We ran r2SCAN+rVV10 on GaZnAgSe$_{3}$ (space group Cm) and found that its lattice thermal conductivity along the a axis at 300 K from the Boltzmann transport equation with r2SCAN is 1.65 W m-1 K-1, its r2SCAN lattice thermal conductivity κ$_{L}$ in the b direction at 300 K from the phonon Boltzmann equation is 2.34 W m-1 K-1, its lattice thermal conductivity along the c axis at 300 K (BTE, r2SCAN) is 1.47 W m-1 K-1, its mean free path above which phonons carry half of the heat at 300 K (Boltzmann transport, r²SCAN) is 19.3 nm, its lattice contribution to the thermal conductivity at 300 K (directional average, single isotope per element, r2SCAN + BTE) is 1.86 W m-1 K-1 and its four-phonon (4ph) share of scattering among the phonons responsible for heat transport at 300 K from the Peierls–Boltzmann equation in r2SCAN is 34.0 %.